DFT results

| Compound | System | Functional | Remark | Result |
|---|---|---|---|---|
| bare NiSi (010) substrate (Pnma axes, b < a, c) | surface Si atom (bonded to H, 4 Ni and Si, and to Al of the adsorbate; 0.1 Å below the adsorbate-free surface's top heavy atom) beside intact adsorbed AlH3(NMe3), surface coverage 0.89 nm⁻² | r²SCAN ΔSCF on r²SCAN+rVV10 geometries | its lab check passed, but had no case like this; the thin slab distorts; the surface is metastable, as it has a lower form; at best metastable, as a reacted form is lower | silicon 2p3/2 electron binding energy below the Fermi level after calibration against a single experimental peak 99.75 eV; Si 2p3/2 BE shift from the substrate signal 0.18 eV; initial-state contribution to the Si 2p3/2 core-level shift relative to the substrate peak 0.14 eV; Si 2p3/2 final-state shift vs. the substrate line 0.04 eV |
| amorphous Si3N4 (NH2: 4.3 nm⁻², NH: 4.3 nm⁻²) | Si atom (bonded to 3 Cl and Si, and to N of the surface) of intact adsorbed Si2Cl6, surface coverage 0.86 nm⁻² | HSE06 ΔSCF on r²SCAN+rVV10 geometries | its lab check passed, but had no case like this; one small patch, and a learned potential made the glass; the surface is metastable, as it has a lower form | Si 2p3/2 XPS peak position on a binding-energy scale zeroed at the adsorbate-free surface's vacuum level and calibrated with one measured line 106.77 eV; Si 2p3/2 BE shift from the substrate signal 1.50 eV |